{"compound": "CaGe", "space_group": "Cmcm, no. 63", "system": "biaxially strained by +3% in the (001) plane", "method": "r2SCAN+SOC", "remark": "doubtful", "mean Fermi velocity [10⁵ m/s]": 3.881}
{"compound": "PtNiCu₂", "space_group": "P4/mmm, no. 123", "method": "r²SCAN", "remark": "doubtful", "mean Fermi velocity [10⁵ m/s]": 2.722}
{"compound": "MgMoRh₂", "space_group": "P4/mmm, no. 123", "method": "HSE06", "remark": "doubtful", "mean Fermi velocity [10⁵ m/s]": 6.185}
{"compound": "Ti₃Te", "space_group": "Pm-3m, no. 221", "method": "r²SCAN", "remark": "doubtful", "mean Fermi velocity [10⁵ m/s]": 2.518}
{"compound": "AuB", "space_group": "P4/nmm, no. 129", "system": "using the IrB cell parameters", "method": "PBEsol", "remark": "doubtful", "mean Fermi velocity [10⁵ m/s]": 6.104}
{"compound": "MgCd2Sn", "space_group": "P4/mmm", "method": "PBEsol", "remark": "doubtful", "mean Fermi velocity [10⁵ m/s]": 11.74}
{"compound": "MoNi₂Al", "space_group": "P4/mmm, no. 123", "method": "r2SCAN+SOC", "remark": "doubtful", "mean Fermi velocity [10⁵ m/s]": 3.464}
{"compound": "MgYPdRh", "space_group": "F-43m", "method": "M06-SX", "mean Fermi velocity [10⁵ m/s]": 6.769}
{"compound": "CaSn₂Bi", "space_group": "P4/mmm, no. 123", "method": "r²SCAN", "remark": "doubtful", "mean Fermi velocity [10⁵ m/s]": 7.396}
{"compound": "SrPtAuZn", "space_group": "R3m", "system": "on the lattice of SrPtCuZn", "method": "r²SCAN", "remark": "doubtful", "mean Fermi velocity [10⁵ m/s]": 7.351}
{"compound": "LuLaC2", "space_group": "R-3m", "system": "on the lattice of LuLaO2", "method": "PBEsol", "remark": "doubtful", "mean Fermi velocity [10⁵ m/s]": 2.616}
{"compound": "TaPd2", "space_group": "Immm", "system": "+3.6% biaxial strain in the (001) plane, other dimensions held", "method": "HSE06", "mean Fermi velocity [10⁵ m/s]": 5.656, "energy relative to the unstrained cell [meV/atom]": 57.38, "mean in-plane stress, positive in tension [GPa]": 15.03}